DFT results

Crystal  Case  Functional  Remark  Quadrupole interaction constant C_Q of the ⁷¹Ga nucleus [MHz]
amorphous InGaZnO4  Ga atom (bonded to 4 O; 3.05 Å from the defect) at an O vacancy holding one H (charge +1; as H on metal; the missing O was bonded to 1 In, 1 Ga and 1 Zn; nearest metals Ga at 2.0 Å, In at 2.3 Å, Zn at 2.5 Å, Ga at 2.8 Å and Ga at 3.2 Å)  LAK on r2SCAN geometries  such values missed their lab check; a learned potential made the glass  19.7